Calculated properties

Task: estimate the PBE result for Cs₄LiAgV₂O₈ (Cm, No. 8) (remark: doubtful: it includes the strain energy of another functional's geometry).
Answer: E_mix (ref. Cs₂LiVO₄ and Cs₂AgVO₄, both Cmc21) 4.714 meV per atom